Simulation summary

formula; space group; functional; theoretical density [g/cm³]; average nearest-neighbor distance [Å]
indium niobate; P21212; hybrid DFT (HSE06); 6.224; 1.991